Crystal  Symmetry  System  Theory  Result  measured
trigonal RbLiGeF6  P312, #149  +3.6% shear deformation between [0001] and [1-100]  DD-RSH-CAM  calculated smallest direct gap 14.03 eV  -
monoclinic Y2SnSe4  C2/m, #12  -  r2SCAN meta-GGA  calculated smallest direct gap 1.590 eV  -
trigonal GaSiCN  P3m1, #156  fixed AlSiCN cell  DFT-LDA  calculated smallest direct gap 3.369 eV  -
orthorhombic BSeF  Amm2, #38  fixed BSF cell  PBEsol+D3(BJ)  calculated smallest direct gap 2.123 eV  -
alpha-MgH2  -  at 3 GPa  HSE06 hybrid DFT  calculated smallest direct gap 6.030 eV  -
monoclinic BeZn4Se2Te3  Cm, #8  -  DD-r2SCANH  calculated smallest direct gap 2.489 eV  -
rhombohedral Hg3Zn4Se7  R3, #146  -  HSE06 hybrid DFT  calculated smallest direct gap 1.131 eV  -
tetragonal SiC  P4_2/mnm, #136  -  DFT (PBEsol)  calculated smallest direct gap 2.713 eV  SiC (cubic, F-43m): smallest direct gap = 6.0 eV (300 K)
monoclinic HgPbS2  Cm, #8  -  DFT (PBEsol)  calculated smallest direct gap 1.158 eV  -
rhombohedral Al6Si5  R-3c, #167  -  GW (G0W0@r2SCAN)  calculated smallest direct gap 1.234 eV  -
rhombohedral Pb3MgGeTe5  R3m, #160  -  PBEsol0  calculated smallest direct gap 1.446 eV  -
monoclinic W3MoS4O4  Pm, #6  uniaxial [100] strain of -1%  rVV10  calculated smallest direct gap 0.962 eV  -
hexagonal KCdP  P6_3/mmc, #194  -  B3LYP  calculated smallest direct gap 1.270 eV  -
rhombohedral RaSnF6  R-3, #148  at 3 GPa  SOGGA11-X  calculated smallest direct gap 10.09 eV  -
triclinic Nb2O2IBr3  P1, #1  -  HSE06 hybrid DFT  calculated smallest direct gap 1.920 eV  -
orthorhombic Sc2GaN3  Pmmn, #59  -  r2SCAN meta-GGA  calculated smallest direct gap 1.192 eV  -
rhombohedral LuCuO2  R-3m, #166  -  DFT (PBEsol)  calculated smallest direct gap 2.693 eV  -
orthorhombic Na2TaNbO6  Imm2, #44  -  r2SCAN meta-GGA  calculated smallest direct gap 2.675 eV  -
monoclinic Ba2GeS4  P2_1/m, #11  -  DFT (PBEsol)  calculated smallest direct gap 2.258 eV  -
tetragonal PbSr3S4  P4/mmm, #123  fixed BaSr3S4 cell  DD-r2SCANH  calculated smallest direct gap 2.572 eV  -
orthorhombic CdZnSeTe  Pmm2, #25  -  TASK  calculated smallest direct gap 1.844 eV  -
monoclinic AlVO4  P2/c, #13  -  r2SCANh  calculated smallest direct gap 2.621 eV  -
tetragonal CuHg2GaSe4  I-42m, #121  -  HISS+SOC  calculated smallest direct gap 0.894 eV; hole mass (harmonic mean over directions) 0.171 m_e  -
rhombohedral ScAsO3  R3m, #160  -  HSE06 hybrid DFT  calculated smallest direct gap 5.793 eV  -